Simulation summary

With PET-MAD-S 1.6 (machine-learned potential), we obtain for orthorhombic AuCuSn8 [C222] a ΔHf of 0.09 eV/atom. With PBE+D3(BJ), we obtain for TaWS4 [Pmma] a ΔHf of -1.06 eV/atom. Calculations on monoclinic CsRbH4P2O8 [Pm] with AM05 yield a ΔHf of -1.89 eV/atom. Calculations on a sheet of HfSn3Se8 [P2/m] (1 layer) with PBE+D3(BJ) yield a ΔHf of -0.48 eV/atom. With PET-MAD-S 1.6 (machine-learned potential), we obtain for orthorhombic Bi2Se3 [Pnma] a ΔHf of -0.42 eV/atom. As measured, Bi2Se3 (R-3m) has a formation enthalpy of -33.45 kcal/mol, or -0.2901 eV/atom (298 K, thermochemical measurement). Calculations on monoclinic Ti3MoSi2C6 [C2] with r2SCAN+D3(BJ)-ATM yield a ΔHf of -0.07 eV/atom. With DFT-PBEsol, we obtain for Ge3Si11 [Imm2] a ΔHf of 0.01 eV/atom. With DFT (LDA), we obtain for trigonal PdTeSe [P3m1] (remark: doubtful: it includes the strain energy of another functional's geometry) a ΔHf of -0.35 eV/atom. Calculations on Cs2Pb2Cl3I2Br [Pmmm] with MACE-MPA-0 (machine-learned potential) yield a ΔHf of -1.44 eV/atom. Calculations on rhombohedral InGaS3 [R32] with PET-OMAD-S (machine-learned potential) yield a ΔHf of -0.55 eV/atom. Calculations on tetragonal LaSbTe [P4/nmm] with PET-MAD-S 1.6 (machine-learned potential) yield a ΔHf of -1.50 eV/atom. With DFT (LDA), we obtain for HfZrS6 [Pm] a ΔHf of -1.42 eV/atom. Calculations on triclinic Cs3P2Br4Cl5 [P1] with SevenNet-0 (machine-learned potential) yield a ΔHf of -1.21 eV/atom. With SevenNet-0 (machine-learned potential), we obtain for orthorhombic ScInN2 [Pmmn] a ΔHf of -0.84 eV/atom. Calculations on hexagonal CdS [P63/mmc] with DFT (r2SCAN) yield a ΔHf of -0.67 eV/atom. As measured, CdS (greenockite, P63mc) has a formation enthalpy of -161.9 kJ/mol, or -0.839 eV/atom (298.15 K). With DFT-PBEsol, we obtain for Ba2PbHfO6 [Fm-3m] a ΔHf of -2.67 eV/atom.